{"compound": "Cs2LiInF6", "space_group": "No. 164", "method": "HSE", "remark": "without LO-TO splitting", "top zone-centre optical mode [cm^-1]": 500}